Computed values

Pd5Tl (Cmmm) was studied in PET-OMat-S (machine-learned potential), where its compression modulus equals 140 GPa.